LDA predicts that Ge2Ga2Se5 in P-3m1 has a density of states N(E) averaged over approximately E_F ± 0.2 eV of 0.214 states/eV per atom, an elastic stiffness constant C11 of 81.57 GPa, an elastic stiffness constant C12 of 65.41 GPa, an elastic stiffness constant C13 of 26.61 GPa, an elastic stiffness constant C33 of 54.63 GPa and an elastic stiffness constant C44 of 3.95 GPa.
SCAN gives hexagonal LiAgO in No. 194 (remark: doubtful) a density of states N(E) averaged over approximately E_F ± 0.2 eV of 0.104 states/eV per atom.
PBE predicts that delta-WN in P-6m2 has a density of states N(E) averaged over approximately E_F ± 0.2 eV of 0.522 states/eV per atom and a Fermi velocity averaged over the Fermi surface of 6.948 10⁵ m/s.
AM05 gives CsO in F-43m (at 1 GPa) a density of states N(E) averaged over approximately E_F ± 0.2 eV of 3.082 states/eV per atom, a Fermi velocity averaged over the Fermi surface of 0.989 10⁵ m/s and an enthalpy difference with respect to the Immm structure of 706.5 meV/atom.